First-principles data

Task: estimate the HSE06 result for an I-for-Te substitution in trigonal Zr₆RuTe₂ [#157] (1 out of 6).
Answer: substitution energy 1.86 eV

Q: What does r2SCAN give for an In-for-Tl substitution (site 2 of 2) in orthorhombic AuTlSb [#33] (1 out of 8)?
A: The substitution energy is -0.10 eV.

Task: estimate the PET-OMat-S (machine-learned potential) result for an As-for-Si substitution in monoclinic EuPt₂Si₂ [#12] (1 out of 12).
Answer: substitution energy 0.44 eV

Task: estimate the vdW-DF3-opt2 result for a Ge-for-Ga substitution in orthorhombic Sc₂Pt₂Ga [#71] (1 out of 6).
Answer: substitution energy 0.21 eV

Q: What does r²SCAN+rVV10 give for Y substituting for U in U2Co2In [P4/mbm] (1 in 12)?
A: The substitution energy is -1.22 eV.

Q: What does HSE06 give for an As-for-Sn substitution (site 1 of 6) in monoclinic ordered Sn₀.₆Ge₀.₄ [#5] (1 out of 18)?
A: The substitution energy is 0.32 eV.

Q: What does r2SCAN give for an As-for-S substitution in tetragonal AgCuHgGeS₄ [#82] (1 out of 16)?
A: The substitution energy is 1.20 eV.

Task: estimate the PET-OMat-S (machine-learned potential) result for an As-for-Sb substitution (site 5 of 5) in triclinic Ga₅AlPSb₅ [#1] (1 out of 10).
Answer: substitution energy -0.53 eV

Task: estimate the r2SCAN result for Pb substituting for Ti (next to 3 C and 1 N) in Ti8C3N2 [C2/m] (1 in 16).
Answer: substitution energy 5.58 eV

Task: estimate the HSE06 result for S substituting for P in Ga4NP2As [P-4m2] (1 in 8) (remark: doubtful: it includes the strain energy of another functional's geometry).
Answer: substitution energy 0.36 eV

Task: estimate the HSE06 result for a Pd-for-Rh substitution in tetragonal Y₄Rh [#122] (1 out of 6) (remark: doubtful).
Answer: substitution energy 0.58 eV

Task: estimate the HSE06 result for W substituting for Mo in Ti3Mo3Al2 [R32] (1 in 12).
Answer: substitution energy 0.27 eV

Task: estimate the MACE-MPA-0 (machine-learned potential) result for an In-for-Cd substitution (next to 3 S and 1 Te) in trigonal MgCd₂STe₂ [#156] (1 out of 8).
Answer: substitution energy 0.62 eV

Task: estimate the PBEsol result for an As-for-C substitution (site 1 of 3) in monoclinic B₄C [#8] (1 out of 12).
Answer: substitution energy 3.95 eV

Q: What does r²SCAN+SOC give for an Al-for-Ga substitution in tetragonal WNi₆Ga [#123] (1 out of 4)?
A: The substitution energy is -0.52 eV.

Task: estimate the r2SCAN result for a Ru-for-Pd substitution in kotulskite (PdTe) [#194] (1 out of 16).
Answer: substitution energy 0.72 eV